Calculated properties

Calculations on a layer of H adatoms on ScSi(010) with Sc/Si termination (c < a < b setting) (1.16 nm² cell) with rev-vdW-DF2 (remark: not checked against measurements) yield an E_f per adsorbate at 13.8 nm⁻² (average, referenced to H₂(g)) of -0.11 eV, an E_f per adsorbate at 16.3 nm⁻² (average, referenced to H₂(g)) of -0.03 eV and an E_f per adsorbate at 20.6 nm⁻² (average, referenced to H₂(g)) of 0.07 eV.
With RPBE//rev-vdW-DF2, we obtain for an adlayer of NH2 on Si-terminated NbSi2(10-12) (1.53 nm² cell) (remark: not checked against measurements; the surface itself rearranges; may be far too high, as forms that rebuild the surface were set aside) an E_f per adsorbate at 15.6 nm⁻² (average, referenced to NH₃(g) and H₂(g)) of 0.41 eV.
Calculations on a layer of N adatoms on C54-TiSi₂(131) with Si/Ti termination (lattice constants a < b < c) (1.11 nm² cell) with rev-vdW-DF2 (remark: not checked against measurements; the surface itself rearranges) yield an E_f per adsorbate at 16.3 nm⁻² (average, referenced to N₂(g)) of -1.17 eV.
Calculations on NH₂ adsorbed on Ru(0001) (1.02 nm² cell) with RPBE//rev-vdW-DF2 (remark: lies above a mixture of thinner and denser layers in rev-vdW-DF2) yield an E_f per adsorbate at 5.9 nm⁻² (average, referenced to NH₃(g) and H₂(g)) of -0.07 eV.